{"compound": "beta-As2Co2O7", "space_group": "C2/m", "system": "at p = 5 GPa", "method": "TM", "maximum local spin moment [μ_B]": 2.677}
{"compound": "CrNbO6Sr2", "space_group": "C2/m", "system": "at p = 2 GPa", "method": "DFT-PBEsol", "remark": "not the ground state", "maximum local spin moment [μ_B]": 2.329}
{"compound": "Ca2O6RuSc", "space_group": "Fm-3m", "method": "hybrid DFT (HSE06)", "remark": "not the ground state", "maximum local spin moment [μ_B]": 1.821}
{"compound": "GdO4V", "space_group": "I4_1/a", "method": "HSEsol", "maximum local spin moment [μ_B]": 6.949}
{"compound": "NiO3Sn", "space_group": "R-3", "method": "r²SCAN+rVV10", "maximum local spin moment [μ_B]": 1.695}
{"compound": "F6NaRu", "space_group": "R-3", "method": "BLYP", "maximum local spin moment [μ_B]": 1.989}
{"compound": "Co2Na3O6Ti", "space_group": "C2/m", "method": "LDA+U", "maximum local spin moment [μ_B]": 2.870}
{"compound": "LiFeF6", "space_group": "R-3", "system": "+3.6% shear strain between [0001] and [11-20]", "method": "hybrid DFT (HSE06)", "maximum local spin moment [μ_B]": 2.594, "strain energy [meV atom⁻¹]": 0.787, "shearing stress (τ) [GPa]": 0.579}